Computed values

dimanganese antimonide [#129], +4.5% shear strain between [001] and [110] | SevenNet-l3i5 (machine-learned potential) (remark: not the ground state) | energy relative to the unstrained cell: 3.988 meV/atom | shear stress: 1.618 GPa
Mn2NiCd [#123] | DFT-LDA | energy of formation: 0.39 eV per atom
TaRu2Ag [#225] | GGA-PBE | lattice constant a: 6.305 Å | density: 13.01 g/cm³ | mean distance to the nearest neighbour: 2.730 Å
Li2PNbS6 [R3], -1% uniaxial strain along [1-100] | PBE+D3(BJ) | volume: 19.4 Å³ per atom
Ru2CoPtAl4 [P4/mmm] | MACE-MPA-0 (machine-learned potential) | energy of formation: -0.77 eV per atom
CaPbHf2O6 [Pmm2] | PBE+U (remark: doubtful) | hole mass (harmonic mean over directions): 2.148 m_e
W2S3Te [#44] | MACE-MPA-0+D3(BJ) (machine-learned potential) | lowest optical phonon at the zone centre (negative if imaginary): 16.89 cm⁻¹
As4SeO [Pc], at 1 GPa | rev-vdW-DF2 | density of states within about 0.4 eV of the Fermi level: 0.332 states/eV per atom
27R-carborundum, +3% uniaxial strain along [0001] | GGA-PBEsol | mean transverse strain: -0.247 %
Mn2FeNbO6 [R3] | PBE+U | lattice constant a: 5.322 Å | lattice constant c: 14.18 Å
Cs2SnPbI6 [P4/m] | PET-OMAD-S (machine-learned potential) | elastic constant C44: 4.62 GPa
In2Ga3AlSb6 [#8] | GGA-PBEsol | volume: 30.6 Å³ per atom
L12 PdFe3 [#221] | r2SCAN+rVV10 | density of states within about 0.2 eV of the Fermi level: 0.975 states/eV per atom | spin polarisation near the Fermi level: -70.57 % | largest spin moment on one atom: 3.025 μB
Ge3Si3N8 [#5], +1.5% biaxial strain in the (100) plane | GGA-PBEsol | lattice constant a: 9.363 Å | lattice constant b: 6.740 Å | lattice constant c: 6.678 Å | density: 4.649 g/cm³ | mean distance to the nearest neighbour: 1.772 Å | shortest distance from Ge to its first shell of neighbours: 1.842 Å
CdBeSSe [#156] | GGA-PBEsol | elastic constant C13: 43.02 GPa | elastic constant C33: 161.1 GPa | elastic constant C44: 23.67 GPa | Poisson's ratio (Hill average): 0.322 | longitudinal speed of sound in a polycrystal: 4.556 km/s | transverse speed of sound in a polycrystal: 2.337 km/s
Zr4MoNi [#216] | GGA-PBE | net moment: 0.00 μB per atom